Relaxed structures from a DFT study of vanadium (V, which isn't a vacancy) on Al's site in InAlP2 (P-4m2)

They can include metastable forms and reference structures, such as a clean host or a free molecule. Learned potentials proposed many of the starting structures, and made any amorphous part.

A periodic cell (Al11In12P24V, charge +2), relaxed in DD-RSH-CAM:
48
Lattice="-4.0164 -8.0328 -5.6938 4.0164 -8.0328 5.6938 -8.0328 4.0164 5.6938" pbc="T T T"
Al -6.054 -6.017 -2.788
V -2.012 -6.027 -2.842
P -6.028 -8.047 -1.565
P -2.016 -7.976 -1.647
P -2.017 -4.082 -1.644
P -2.003 -12.051 -1.538
P -6.029 -3.986 -1.54
In -4.05 -8.014 0.005
In -8.062 -4.041 -0.004
In -4.047 -4.043 0.023
P -4.004 -10.03 1.531
P -0.021 -10.037 1.548
P -4.033 -2.015 1.538
P -0.033 -2.019 1.545
P 0.079 -14.052 1.65
P -8.026 -6.024 1.551
P -4.011 -6.032 1.561
P -0.007 -6.033 1.569
P -8.125 -1.999 1.649
Al -6.018 -10.029 2.82
Al -10.047 -6.066 2.792
Al -6.021 -6.027 2.846
Al -2.025 -10.021 2.851
Al -2.016 -6.031 2.869
Al -6.001 -2.011 2.895
Al -2.034 -2.027 2.852
P -6.014 -12.031 4.121
P -6.018 -8.038 4.128
P -6.025 -4.028 4.138
P -2.01 -4.023 4.141
P -6.028 0.014 4.132
P -2.013 -8.041 4.165
P 2.015 -8.029 4.157
In -8.002 -8.001 5.672
In -4.037 -7.987 5.684
In 0.001 -8.026 5.704
In -8.006 -3.992 5.693
In -4.007 -4.009 5.693
In -0.006 -4.012 5.692
In -8.006 -0.032 5.7
In -4.017 -0.007 5.693
In -7.999 3.982 5.673
P 0.026 -6.016 7.243
P -4.017 -2.007 7.243
P -3.998 -6.019 7.257
Al -6.021 -5.986 8.491
Al -1.981 -6.016 8.538
Al -6.012 -2.008 8.537

A periodic cell (Al11In12P24V, charge +2), relaxed in DD-RSH-CAM:
48
Lattice="-4.0164 -8.0328 -5.6938 4.0164 -8.0328 5.6938 -8.0328 4.0164 5.6938" pbc="T T T"
Al -6.03 -6.019 -2.806
V -2.009 -6.027 -2.835
P -2.01 -8.05 -1.611
P -2.014 -4.006 -1.613
P -1.997 -12.062 -1.548
P -6.043 -8.048 -1.548
P -6.043 -3.995 -1.534
In -4.03 -8.023 -0.028
In -12.031 -4.025 -0.001
In -8.056 -4.025 0.007
In -4.027 -4.032 -0.017
P -0.012 -10.035 1.542
P -0.008 -6.031 1.549
P -0.012 -2.014 1.544
P 0.008 -14.049 1.611
P -4.009 -10.038 1.568
P -8.021 -6.029 1.552
P -4.005 -6.028 1.582
P -8.044 -2 1.605
P -4.013 -2.008 1.566
Al -6.039 -10.034 2.832
Al -1.996 -10.033 2.849
Al -10.043 -6.068 2.808
Al -1.997 -2.019 2.846
Al -6.029 -6.034 2.854
Al -1.99 -6.031 2.862
Al -6.012 -2.007 2.871
P -6.019 -12.029 4.137
P -6.016 -8.043 4.136
P 2.019 -8.017 4.144
P -6.016 -4.023 4.13
P -2.022 -4.02 4.147
P -6.025 0.007 4.136
P -2.025 -8.04 4.158
In -8.014 -8.02 5.689
In -4.035 -8.007 5.695
In 0.003 -8.026 5.665
In -8.015 -4.008 5.685
In -4.021 -4.011 5.689
In -0.001 -4.018 5.66
In -8.024 -0.014 5.694
In -4.03 0 5.691
P -4.023 -2.007 7.24
P -4.008 -6.012 7.254
P 0.004 -6.021 7.283
Al -6.03 -5.983 8.506
Al -6.029 -2.007 8.529
Al -2.015 -6.013 8.553

A periodic cell (Al11In12P24V, charge +1, net moment 1 μB), relaxed in DD-RSH-CAM:
48
Lattice="-4.0164 -8.0328 -5.6938 4.0164 -8.0328 5.6938 -8.0328 4.0164 5.6938" pbc="T T T"
Al -6.06 -6.021 -2.81
V -2.013 -6.026 -2.849
P -6.028 -8.042 -1.555
P -2.017 -8.035 -1.615
P -2.02 -4.015 -1.614
P -2.006 -12.059 -1.546
P -6.03 -3.999 -1.541
In -4.03 -8.025 0.002
In -8.046 -4.021 0.009
In -4.029 -4.028 0.012
P -4.01 -10.035 1.544
P -0.016 -10.041 1.541
P -4.011 -2.012 1.545
P -0.016 -2.012 1.543
P 0.002 -14.052 1.614
P -8.026 -6.024 1.551
P -4.012 -6.029 1.555
P -0.005 -6.03 1.55
P -8.044 -1.998 1.62
Al -6.022 -10.036 2.837
Al -2.016 -10.032 2.85
Al -10.044 -6.061 2.812
Al -6.021 -6.025 2.848
Al -2.01 -6.029 2.855
Al -5.991 -2.007 2.878
Al -2.012 -2.017 2.851
P -6.017 -12.04 4.136
P -6.018 -8.036 4.134
P 2.009 -8.021 4.148
P -6.02 -4.023 4.141
P -2.006 -4.021 4.137
P -6.025 0.009 4.144
P -2.011 -8.038 4.151
In -8.017 -8.023 5.68
In -4.025 -8.011 5.693
In 0 -8.028 5.701
In -8.024 -4.007 5.684
In -4.006 -4.012 5.693
In -0.003 -4.014 5.694
In -8.03 -0.013 5.69
In -4.015 -0.004 5.698
In -8.017 4.006 5.683
P -4.009 -6.018 7.249
P -0.001 -6.018 7.246
P -4.016 -2.009 7.245
Al -6.028 -5.989 8.508
Al -2.002 -6.021 8.544
Al -6.02 -2.008 8.533

A periodic cell (Al11In12P24V, charge +1, net moment 1 μB), relaxed in DD-RSH-CAM with forces of up to 0.11 eV/Å left:
48
Lattice="-4.0164 -8.0328 -5.6938 4.0164 -8.0328 5.6938 -8.0328 4.0164 5.6938" pbc="T T T"
Al -2.012 -10.065 -2.843
Al -6.057 -6.03 -2.838
V -2.005 -6.025 -2.834
P -2.012 -12.061 -1.552
P -6.026 -4.011 -1.55
P -2.012 -8.08 -1.548
P -6.028 -8.038 -1.547
P -2.014 -3.969 -1.547
In -4.017 -8.032 0.003
In -8.035 -4.019 -0.02
In -4.019 -4.016 0.005
P -0.034 -14.055 1.577
P -4.018 -10.042 1.552
P -0.006 -10.047 1.552
P -8.031 -6.02 1.566
P -4.011 -6.025 1.558
P 0.004 -6.026 1.552
P -7.997 -2.001 1.572
P -4.001 -2.003 1.552
P -0.002 -2.001 1.565
Al -6.02 -10.042 2.842
Al -2.014 -10.042 2.84
Al 1.995 -10.019 2.849
Al -6.012 -6.024 2.844
Al -2.004 -6.022 2.843
Al 2.004 -6.025 2.85
Al -5.987 -2.001 2.855
Al -2.007 -2.009 2.85
P -6.029 -12.045 4.136
P -6.024 -8.035 4.13
P -2.006 -8.036 4.136
P 2.003 -8.022 4.14
P -6.02 -4.017 4.132
P -2.006 -4.018 4.14
P -6.027 0.01 4.138
In -8.034 -8.04 5.675
In -4.014 -8.02 5.666
In -0.002 -8.028 5.694
In -8.031 -4.02 5.678
In -4.015 -4.014 5.677
In -0.001 -4.018 5.694
In -8.038 0.008 5.685
In -4.021 0 5.681
P -0.011 -6.022 7.25
P -4.021 -6.024 7.262
P -4.019 -2.007 7.255
Al -2.005 -6.02 8.542
In -4.023 -4.014 11.373

A periodic cell (Al11In12P24V, net moment 2 μB), relaxed in DD-RSH-CAM:
48
Lattice="-4.0164 -8.0328 -5.6938 4.0164 -8.0328 5.6938 -8.0328 4.0164 5.6938" pbc="T T T"
Al -6.055 -6.028 -2.855
V -2.009 -6.025 -2.843
P -2.011 -12.064 -1.556
P -6.026 -8.032 -1.555
P -6.025 -4.023 -1.561
P -2.013 -8.072 -1.547
P -2.015 -3.976 -1.549
In -4.016 -12.045 0
In -0.005 -12.045 -0.005
In -8.03 -8.032 0.001
In -4.021 -8.045 0.006
In -8.023 -4.013 0.002
In -4.022 -4.008 0.004
In -0.003 -4.005 0.001
P -0.04 -14.054 1.546
P -4.019 -6.025 1.545
P -0.001 -6.025 1.538
P -4.021 -10.046 1.563
P -0.003 -10.044 1.556
P -8.03 -6.024 1.552
P -7.994 -2.001 1.55
P -3.999 -2.004 1.555
P 0.006 -2.005 1.556
Al 2.005 -10.016 2.847
Al -10.036 -6.047 2.847
Al -6.022 -6.023 2.849
Al -2.007 -6.022 2.836
Al -6.027 -10.041 2.858
Al -2.01 -10.041 2.851
Al -5.997 -2.005 2.85
Al -1.996 -2.008 2.851
P -6.024 -8.029 4.144
P -2.005 -8.027 4.131
P 2.002 -8.017 4.14
P -6.02 -4.015 4.14
P -2.005 -4.019 4.135
P -6.026 0.003 4.144
P -6.024 -12.049 4.151
In -4.007 -8.027 5.691
In -0.002 -8.031 5.695
In 4.01 -8.034 5.692
In -8.031 -4.027 5.692
In -4.01 -4.014 5.693
P -4.022 -6.021 7.245
P -0.028 -6.021 7.242
P -4.014 -2.007 7.247
Al -2.021 -6.022 8.549
Al -6.027 -2.009 8.529

A periodic cell (Al11In12P24V, charge -1, net moment 3 μB), relaxed in DD-RSH-CAM:
48
Lattice="-4.0164 -8.0328 -5.6938 4.0164 -8.0328 5.6938 -8.0328 4.0164 5.6938" pbc="T T T"
Al -6.126 -6.033 -2.862
Al -1.995 -10.048 -2.817
P -2.025 -12.066 -1.561
P -2.008 -8.067 -1.554
P -6.026 -4.03 -1.569
P -2.01 -3.986 -1.561
P -6.028 -8.032 -1.547
In -0.038 -12.062 0.01
In -4.02 -12.045 0.009
In -0.022 -8.053 -0.023
In -8.025 -8.026 0.017
In -3.989 -8.046 -0.016
In -7.993 -3.996 0.022
In -3.992 -4.007 -0.025
In -0.029 -3.997 -0.022
P -0.176 -14.056 1.537
P -4.017 -6.024 1.54
P 0.002 -6.024 1.52
P -7.852 -1.998 1.547
P -4.035 -10.04 1.569
P -0.007 -10.044 1.552
P -8.018 -6.022 1.569
P -3.94 -2.01 1.55
P 0.036 -2.006 1.553
V -10.04 -2.012 2.7
Al -2.013 -10.048 2.845
Al -1.999 -6.017 2.821
Al 1.992 -6.024 2.831
Al -5.917 -2.003 2.85
Al -1.957 -2.003 2.85
Al -6.03 -10.044 2.882
Al 1.981 -10.032 2.879
Al -6.007 -6.029 2.862
P -2.003 -8.021 4.115
P 1.987 -8.012 4.131
P -6.007 -4.015 4.149
P -2.003 -4.018 4.137
P -6.03 -12.043 4.189
P -6.023 -8.034 4.175
P -6.016 0.003 4.157
In -3.978 -8.04 5.708
In -0.009 -8.034 5.695
In 3.972 -8.018 5.708
In -4.006 -4.02 5.705
P -0.096 -6.023 7.245
P -4.049 -6.021 7.26
P -4.013 -2.008 7.259
Al -2.059 -6.015 8.575

A periodic cell (Al11In12P24V, charge -2, net moment 4 μB), relaxed in DD-RSH-CAM:
48
Lattice="-4.0164 -8.0328 -5.6938 4.0164 -8.0328 5.6938 -8.0328 4.0164 5.6938" pbc="T T T"
Al -6.105 -6.035 -2.864
Al -2.001 -10.035 -2.818
P -2.031 -12.057 -1.574
P -6.018 -4.035 -1.574
P -2.007 -8.07 -1.538
P -6.028 -8.028 -1.547
P -2.006 -3.981 -1.545
In -0.039 -12.063 -0.002
In -0.022 -8.052 -0.009
In -8.024 -8.025 0.018
In -3.991 -8.045 -0.003
In -7.992 -3.998 0.011
In -3.993 -4.002 -0.013
In -0.025 -3.993 -0.009
P -0.166 -14.059 1.518
P -4.017 -6.021 1.546
P 0 -6.021 1.531
P -7.861 -1.999 1.529
P -0.006 -10.053 1.556
P -4.035 -10.046 1.572
P -8.021 -6.018 1.571
P -3.954 -2.003 1.564
P 0.031 -1.997 1.558
V -10.041 -2.012 2.712
Al -2.011 -10.051 2.845
Al -2 -6.017 2.825
Al 1.992 -6.025 2.835
Al -6.029 -10.046 2.879
Al 1.984 -10.046 2.871
Al -6.01 -6.025 2.862
Al -5.938 -2.002 2.85
Al -1.965 -1.999 2.852
P -1.995 -8.023 4.106
P 1.984 -8.024 4.117
P -6.012 -4.012 4.149
P -2.005 -4.014 4.131
P -6.029 -12.046 4.179
P -6.025 -8.034 4.167
P -6.017 0.001 4.156
In -3.977 -8.04 5.696
In -0.008 -8.033 5.697
In 3.974 -8.02 5.695
In -4.007 -4.019 5.703
In -0.005 -4.018 5.704
P -4.042 -6.024 7.258
P -0.081 -6.025 7.256
P -4.013 -2.009 7.263
Al -2.053 -6.019 8.569
